First-principles data

According to r²SCAN+rVV10, Ta_{Cd} in wurtzite cadmium sulfide has a distance between Ta and its nearest neighbor S in the +1 charge state of 2.41 Å and a Δr(Ta) from the lattice site, q = +1 of 0.04 Å.
At the optB88-vdW//rev-vdW-DF2 level, the reaction Ir(EtCp)(cod)* → Ir(cyclo[CCH2CH2CHCHCH2CH2CH])(EtCp)* + H* on Ir(111) precovered with 0.6 (EtCp) per nm² (1.61 nm² cell, cod: 1,5-cyclooctadiene) (remark: the same calculation in rev-vdW-DF2 missed its lab check on clean surfaces' barriers; it binds differently on the clean surface) shows a TS energy shift, covered minus clean surface, gas-referenced of 0.06 eV.
At the RPBE//rev-vdW-DF2 level, the reaction CO2* → CO* + O* on Al/Ni-terminated NiAl(110) precovered with 8.5 CO per nm² (A = 0.94 nm²) (remark: the surface itself rearranges; it binds differently on the clean surface) shows a TS energy shift, covered minus clean surface, gas-referenced of 1.14 eV.
According to r²SCAN+rVV10, tetragonal (P42/nmc) ZrO₂ co-doped with 3.12 at.% Sc and 3.12 at.% Ta (cation basis) (fully relaxed, single Zr₃₀ScTaO₆₄ SQS) has an average Born effective charge of Sc of 4.09 e, an average Born effective charge of Zr of 5.45 e, an average Born effective charge of Ta of 6.22 e and an average Born effective charge of O of -2.72 e.
According to LC-ωPBE-D3(BJ)/SMD//B3LYP-D4, acid hydrolysis of the Si–O bond in the SiO₂ cluster model Si(OH)₃-OSi(OH)₃ by aqueous H₃O⁺ (plus 4 explicit H2O, etchant conc. 1 M, proceeding associatively) (remark: this method missed its lab check; probably too high, as the hydronium must stay beside the bond) has an activation free energy at 25 °C (largest rise from the reactants or any earlier minimum) of 85.5 kJ mol⁻¹ and a log10(k_Eyring/s⁻¹) per bond at 25 °C with 1 mol/L etchant of -2.2.
According to DD-r²SCAN + one-dimensional multiphonon theory with HSE06 coupling, Cᵢ in monoclinic hafnium oxide (total magnetic moment 0 μB for q = +4 and 1 μB for q = +3, metastable configuration at q = +4) (remark: one charge is never the lowest (negative U); the host also self-traps holes; the repulsion is overstated; such values missed their lab check badly, and real capture can be far faster) has a σp(T = 300 K) for direct multiphonon capture of a hole at a defect of charge +3 of 4.7e-22 cm².
At the RPBE//rev-vdW-DF2 level, the reaction CH2NH* → CHNH* + H* on Mo(321) (remark: not checked against measurements) shows a reaction energy with each species adsorbed separately of -0.42 eV.
According to r2SCAN, F on O's site in amorphous In-Ga-Zn oxide (In:Ga:Zn = 2:1:2) (at an O site originally bonded to Zn at 2.03 Å, Zn at 2.08 Å, In at 2.11 Å, In at 2.25 Å) (remark: a learned potential made the glass; not checked against measurements; one site in one model; includes a lasting rearrangement of the glass) has a reaction energy for filling the oxygen vacancy with ½F₂ (charge state 0 → +1, Fermi level at the CBM, negative if favorable) of -4.86 eV and a reaction energy for filling the oxygen vacancy with ½F₂ (charge state +2 → +1, Fermi level at the CBM, negative if favorable) of -3.99 eV.